Simulation summary

1. SrF2 [Fm-3m], cleavage on the (110) plane, fluorite-type structure, cut between atomic planes 2.05 Å apart, with Sr and F outermost on both sides: DFT (r2SCAN) broken-bond density 33.8 per nm², longitudinal elastic constant normal to the plane 121 GPa